Calculated properties

Within r2SCAN, Ga on the Si site next to Cl on the C site in 4H-silicon carbide (P6_3mc, #186) (4H, q = -2, C site (4 × Si at 1.88–1.90 Å) + Si site (4 × C at 1.88–1.89 Å)) is found to have an average partial charge from Bader analysis of 3 silicon atoms 3.8 Å away from the defect center of 2.77 e, an average partial charge from Bader analysis of 2 carbon atoms 4.0 Å away from the defect center of -2.81 e and an atoms-in-molecules (AIM) charge of one carbon atom 5.7 Å from the defect's center of -2.80 e. Within PBEsol ΔSCF on HSE06 geometries, an O atom (bonded to 2 Si at 1.61 to 1.68 Å with an angle of 148°; 3.4 Å from the defect's centre; 0.5 Å into the amorphous SiO2 from the interface) at a Si dangling bond (backed by two Si and one Ge) (charge -1; 0.6 Å into the Si0.75Ge0.25 from the interface) in a stack of nitrided SiO2 on Si0.75Ge0.25(110) strained to the Si lattice constant (remark: atoms' shifts narrowly missed their lab check; one small model of the interface) is found to have a XPS binding-energy shift of O 1s from the same atom's defect-free value of -0.46 eV, an initial-state contribution to the O 1s core-level shift relative to the same atom without the defect of -0.46 eV and a core-hole screening contribution to the O 1s shift with respect to the same atom in the absence of the defect of 0.00 eV. One impact of a neutral 15 eV Ar atom on Cl-covered monoclinic HfO2(-111) with 2.3 terminal (on-top) and 6.9 bridging Cl per nm² (normal incidence, aimed at a point 0.1 Å from the middle of the widest gap between the top atoms, trajectory passing 0.14 Å from O 0.6 Å below the top and 1.89 Å from Hf 0.1 Å below the top, slab at 0 K) was studied in r2SCAN molecular dynamics (remark: the total energy wasn't well conserved; one trajectory, not a mean), where its largest recoil energy imparted to any one oxygen atom of the target equals 2.55 eV, its largest recoil energy imparted to any one hafnium atom of the target equals 1.01 eV and its largest recoil energy imparted to any one chlorine atom of the target equals 0.87 eV. F(ads) on Ru(0001) with an existing CN coverage of 3.9 nm⁻² (1.02 nm² of surface per periodic cell) was studied in rev-vdW-DF2 (remark: this method missed its lab check on clean surfaces), where its Ead (negative = bound) equals -4.02 eV and its change in E_ads with respect to the pristine surface (positive = less strongly bound) equals 0.26 eV. MeOH adsorbed on GaN(0001), with three F for every four top Ga atoms (0.95 intact molecules per nm²) was studied in ωB97M-V//r2SCAN+rVV10 (remark: not checked against measurements; the slab has an unscreened polarization field; a bond of the surface opens), where its energy of adsorption, negative when adsorption is favorable equals -1.93 eV. a single Co adatom on bare ZrN(100) was studied in r2SCAN+rVV10 (remark: this method missed its lab check on barriers; the program warned about an electronic state), where its minimum activation energy for surface diffusion by hopping equals 0.538 eV. Mo(PhMe) adsorbed on Mo(110) precovered with 9.1 O per nm² (1.75 nm² of surface per periodic cell) was studied in r2SCAN+rVV10//rev-vdW-DF2 (remark: the same calculation in rev-vdW-DF2 missed its lab check on clean surfaces), where its formation energy relative to Mo(s), CH4(g) and H2(g) equals 6.86 eV. Within HSE06 ΔSCF on r2SCAN geometries, an O atom (neighbours Ga at 1.92 Å (which has 5 O), Ga at 1.96 Å (5 O), Zn at 1.96 Å (4 O), Zn at 2.18 Å (4 O); 2.53 Å from the defect) at interstitial H (charge -1; as H on metal; nearest metals Zn at 1.7 Å, Ga at 1.7 Å, Zn at 2.8 Å, Ga at 3.1 Å and Ga at 3.1 Å) in amorphous Ga-Zn oxide (Ga:Zn = 5:1) (remark: not checked against measurements; a learned potential made the glass; usually not the lowest form at this charge; without the cell's charged background, about 0.2 eV higher per unit of positive charge) is found to have an O 1s core-level shift (CLS) from the mean O binding energy in the pristine film of -0.90 eV. The ligand transfer F* + Hacac → acac* + HF, which hands acac to a top In atom (originally bonded to 3 O and 3 F) on fluorinated bixbyite In2O3(111) with 3.4 F/nm² (simulation cell with a 1.78 nm² cross-section parallel to the surface) was studied in rev-vdW-DF2//r2SCAN+rVV10 (remark: not checked against measurements; the ligand ends on another atom), where its ΔE (most strongly bound state found → separated products) equals 1.03 eV. Within HSE06, Ge on the Si site next to C on the Si site in β-silicon nitride (P6_3/m, #176) (M_tot = 0 μ_B at q = 0, M_tot = 1 μ_B at q = -1, metastable state at q = 0) (remark: such values missed their lab check) is found to have a relaxation energy in charge state 0, from the equilibrium geometry of charge state -1 of 1.51 eV, an electron–phonon coupling strength (Huang–Rhys factor) in charge state 0, from the geometry of charge state -1 of 20, an energy of the effective phonon mode at charge 0, 1D configuration coordinate for the 0/-1 transition of 70 meV, an energy of the effective phonon mode at charge -1, 1D configuration coordinate for the 0/-1 transition of 40 meV and a PL band width W(0 K) for hole capture by the -1 state of 0.46 eV. The ligand transfer F* + B(CH3)3 → CH3* + BF(CH3)2, which hands CH3 to a top La atom (originally bonded to 9 F) on LaF3(0001) facet (simulation cell with a 1.33 nm² cross-section parallel to the surface) was studied in transition-state theory on r2SCAN+rVV10 (remark: this method missed its lab check on barriers; a higher saddle may lie on the way; a lower path may exist; the barrier may be largely the molecule's release from another site; the products lie above the transition state; the saddle covers only a later part of the step), where its log10 of the rate of passing over the activation barrier in s⁻¹ per available site, gas reactant at 1 Torr, 150 °C equals -15.2, its log10 of the rate of passing over the activation barrier in s⁻¹ per available site, gas reactant at 1 Torr, 250 °C equals -12.2, its log10 of the rate of passing over the activation barrier in s⁻¹ per available site, gas reactant at 1 Torr, 350 °C equals -10.1, its log10 of the unimolecular rate constant in s⁻¹ at 150 °C, adsorbed state to transition state equals -9.4, its log10 of the unimolecular rate constant in s⁻¹ at 250 °C, adsorbed state to transition state equals -4.9 and its log10 of the unimolecular rate constant in s⁻¹ at 350 °C, adsorbed state to transition state equals -1.9. Be on Al's site in alpha-Al2O3 (R-3c) (charge +2, spin 3/2, about C3 symmetry, nucleus: Al with 6 O at 1.85 to 1.97 Å, 1.92 Å from the atom with the most spin, mean of 3 alike) was studied in HSE06 (remark: the isotropic part lacks core polarization), where its isotropic hyperfine parameter a for ²⁷Al equals -5.56 MHz and its ²⁷Al dipolar hyperfine coupling b (A∥ = a_iso + 2b) equals 0.42 MHz. Within HSE06, Cr on the Si site in zincblende Si0.5Ge0.5 (an ordered alloy, charge -1, spin 3/2, about C3v symmetry, nucleus: Si with 4 Ge at 2.40 to 2.41 Å, 3.91 Å from the atom with the most spin, mean of 6 alike) (remark: may be spin-contaminated) is found to have a N↑ − N↓ in the atom's Voronoi cell of -0.016 electrons, a s-orbital spin population in the atom's PAW sphere of 0.001 electrons, a p-projected spin magnetization within the atom's PAW sphere of -0.003 electrons and a d-orbital spin population in the atom's PAW sphere of -0.002 electrons. Within r2SCAN+rVV10//rev-vdW-DF2, the reaction Sc(acac)3* → Sc(CH3C(O)CHC(CH2)O)(acac)2* + H* on Al/Sc-terminated Al3Sc(111) precovered with 10.3 Sc per nm² (2.03 nm² cell, acac: acetylacetonate) (remark: the same calculation in rev-vdW-DF2 missed its lab check on clean surfaces' barriers; the surface itself rearranges; it binds differently on the clean surface) is found to have a transition-state energy relative to that on the clean surface, both referenced to the gas phase of -9.12 eV. Within RPBE, fcc Al Σ5(210)[001] STGB (Ga on a host site at the boundary) (32-site bicrystal, 4.0 Å wide at its narrowest, GBs every 15 Å, one Ga atom per 0.18 nm² of GB, strained along the GB normal at 0 K with lateral lattice constants fixed, ε = 0 at the pristine bicrystal length, positive = tensile) (remark: not fully relaxed) is found to have a normal stress at 15% elongation of 3.2 GPa. Within rev-vdW-DF2, the band of the C-C stretch of CH3 bonded to C (mixed with the rock of CH3 bonded to C; the 2nd highest in wavenumber of 3 such; one mode per cell) at the reacting site after the step Si-H* + Mo(NtBu)2(NMe2)2 → Si-Mo(NtBu)2(NMe2)* + HNMe2 on H–Si(100)(2×1) with one Si–H bond per dimer atom (cell covering 1.2 square nanometres) (remark: not checked against measurements; the product may have lower forms) is found to have an infrared band strength per cell for out-of-plane polarisation of 0.1 km/mol.